formula; space group; system; theory; remark; result; expt.
LiSrAs; P-6m2; elements: metals; r2SCAN meta-GGA; another defect is cheaper; lowest antisite pair formation energy 1.79 eV; -
Ir2TaMo3N3; P63mc; -; r2SCAN meta-GGA; -; "density 13.98 g/cm³; energy relative to the most stable decomposition products 194 meV per atom; cohesive energy Ec 6.43 eV per atom; total density of states (TDOS) at EF 0.50 per eV per atom"; -
BiTa3O9; P21/m; interstitial Cu atom; r2SCAN, against HSE06's band edges; -; "donor ionization energy 0.38 eV; deepest defect transition level, from the nearer of the VBM and CBM 2.02 eV; acceptor level above the VBM 3.87 eV"; -
TbMgPd; P-62m; interstitial H atom; r2SCAN meta-GGA; 4f moments left out; "interstitial hydrogen binding energy 0.42 eV; ΔV_rel(H_i) 3.2 Å³; change in total cell magnetisation on addition of one hydrogen atom 0.00 μB"; -
In8Al8Se7S9; P-1; -; the study of doping limits (r2SCAN+rVV10, against HSE06's band edges); -; "VBM-referenced Fermi energy at the hole-doping limit 0.59 eV; n-type Fermi-level limit below EC 0.76 eV; lesser of the p-type doping limit above EV and the n-type doping limit below EC 0.59 eV"; -
Sc6Ti21C26; Fm-3m; -; r2SCAN meta-GGA; the magnetic order is undecided; magnetization M 0.02 Bohr magnetons per atom; -
CuNbF8; P2/c; -; r2SCAN meta-GGA; -; theoretical electronic band gap 1.80 eV; -
CsRh10Al8Te2; Amm2; -; r2SCAN meta-GGA; -; enthalpy of formation -1.02 eV per atom; -
PdTi15Sn4O40; P-1; -; r2SCANh; -; theoretical electronic band gap 2.43 eV; -
LaLuO3; R-3; (01-12) surface; r2SCAN meta-GGA; -; surface energy σ 1.01 J m-2; -
La2B12H; P4/mmm; -; r2SCAN meta-GGA; -; average volume per atom 9.8 Å^3/atom; -
pyrochlore Y2Mn2O7; -; -; HSE06 hybrid DFT; -; theoretical electronic band gap 2.71 eV; -
Lu6Y4Te15; C2/m; -; DD-r2SCANH with spin-orbit coupling; -; DD-r2SCANH minimum direct gap minus fundamental gap 0.73 eV; -
Nb3Ni6Al2; Im-3m; -; r2SCAN meta-GGA; -; average volume per atom 13.0 Å^3/atom; -
KSc4Zr4Nb2C9F2; R3m; -; r2SCAN+rVV10; -; "Wulff shape elongation 1; fraction of the Wulff shape covered by the predominant {hkl} family 75 %; E_f of a 5 nm nanoparticle -1.150 eV per atom; Wulff shape sphericity Ψ 0.50"; -
BeSiN2; Pca21; -; GW (G0W0@r2SCAN); -; theoretical electronic band gap 7.66 eV; -
KY2Th6Al14Te2; R-3m; -; r2SCAN meta-GGA; -; "modulus of rigidity (G) 46 GPa; Young's modulus of elasticity 112 GPa"; -
Lu6Zr21C26; Fm-3m; -; r2SCAN meta-GGA; -; theoretical electronic band gap 0.00 eV; -
WAs2S2; Pc; -; r2SCAN+rVV10; -; magnetization M 0.00 Bohr magnetons per atom; -
K3Na2Au3Hf4O12; C2/m; -; r2SCAN meta-GGA; -; "modulus of rigidity (G) 42 GPa; Young's modulus of elasticity 109 GPa"; -
Li5AlO4; Pmmn; -; r2SCAN meta-GGA; -; theoretical electronic band gap 5.76 eV; -
fcc Fe23B6; -; -; r2SCAN meta-GGA; -; "max. atomic moment 3.08 μB; saturation magnetisation μ_0M_s 2.21 T; absolute value of the spin polarization at EF 40 %; min(E_non-FM) − EFM 51 meV per magnetic atom"; saturation magnetisation = 1.696 T
Tl2Ba3O4; R-3m; -; r2SCAN meta-GGA; -; "density 7.26 g/cm³; energy relative to the most stable decomposition products 32 meV per atom; cohesive energy Ec 4.47 eV per atom"; -
(NH4)3NaSn4F12; P1; -; r2SCAN+rVV10; -; "depth of the in-gap state of the self-trapped hole 3.05 eV; self-trapping energy EST of a hole 1.42 eV"; -